Simulation summary

With r2SCAN, we obtain for La3Ge4Si2 (C2/m) an interband ε2 (3 eV) of 9.9 and an interband ε2 (5 eV) of 7.3.

With r2SCAN, we obtain for SrPdZn4 (Pmma) an interband ε2 (0.5 eV) of 90, an interband ε2 (0.75 eV) of 56, an interband ε2 (1 eV) of 43, an interband ε2 (1.25 eV) of 29, an interband ε2 (1.5 eV) of 17 and an interband ε2 (2 eV) of 9.7.

Calculations on MgPd2Au6 (P4_2/mnm) with r2SCAN yield an interband ε2 (0.5 eV) of 141, an interband ε2 (0.75 eV) of 54, an interband ε2 (1 eV) of 22, an interband ε2 (1.25 eV) of 11, an interband ε2 (1.5 eV) of 9.5 and an interband ε2 (2 eV) of 12.

Calculations on ZrAgSn (P6_3mc) with r2SCAN yield an interband ε2 (0.5 eV) of 29, an interband ε2 (0.75 eV) of 28, an interband ε2 (1 eV) of 33, an interband ε2 (1.25 eV) of 28, an interband ε2 (1.5 eV) of 23 and an interband ε2 (2 eV) of 17.

With r2SCAN, we obtain for YMgRhSi2 (C2/m) an interband ε2 (3 eV) of 13 and an interband ε2 (5 eV) of 8.5.

With r2SCAN, we obtain for ScZr2Rh (P4mm) an interband ε2 (0.5 eV) of 70, an interband ε2 (0.75 eV) of 51, an interband ε2 (1 eV) of 40, an interband ε2 (1.25 eV) of 37, an interband ε2 (1.5 eV) of 29 and an interband ε2 (2 eV) of 20.

Calculations on SrSn2Bi2 (P2_1/m) with r2SCAN+rVV10 yield an interband ε2 (3 eV) of 13 and an interband ε2 (5 eV) of 5.1.

With r2SCAN, we obtain for Mg4Pd2Sn3 (C2/m) an interband ε2 (0.5 eV) of 81, an interband ε2 (0.75 eV) of 50, an interband ε2 (1 eV) of 42, an interband ε2 (1.25 eV) of 27, an interband ε2 (1.5 eV) of 21 and an interband ε2 (2 eV) of 17.

With r2SCAN, we obtain for Ti3Nb (Pmmn) an interband ε2 (3 eV) of 21 and an interband ε2 (5 eV) of 8.7.

With r2SCAN, we obtain for ZrTi2Co2 (Cmc2_1) an interband ε2 (3 eV) of 23 and an interband ε2 (5 eV) of 9.8.

With r2SCAN, we obtain for MoZnAl2 (I4/mmm) an interband ε2 (3 eV) of 25 and an interband ε2 (5 eV) of 20.

Calculations on Sc2SnS (R3m) with r2SCAN yield an interband ε2 (0.5 eV) of 33, an interband ε2 (0.75 eV) of 20, an interband ε2 (1 eV) of 23, an interband ε2 (1.25 eV) of 27, an interband ε2 (1.5 eV) of 24 and an interband ε2 (2 eV) of 19.